According to HSE06 (partly with r2SCAN force constants) + T-matrix and Boltzmann transport, I on C's site in 4H-SiC (P63mc) (4H polytype, hexagonal (h) C site, charge +3, no free-carrier scattering, 1e20 defects/cm³, averaged over directions) (remark: the same calculation in r2SCAN missed its lab check on dopants that give free carriers; from a small supercell, whose images affect the defect strongly) has a lattice thermal conductivity at 300 K (with only the defect's mass change) of 159 W/(m K).